DFT results

Task: estimate the r²SCAN result for Rh$_{Al}$ in ordered In$_{0.5}$Al$_{0.5}$P [P$\bar{4}$m2, #115].
Answer: distance from the Rh atom to its nearest neighbour, P (charge +2) 2.27 Å, displacement of the Rh atom from the lattice site (charge +2) 0.01 Å, distance from the Rh atom to its nearest neighbour, P (charge +1) 2.30 Å and displacement of the Rh atom from the lattice site (charge +1) 0.11 Å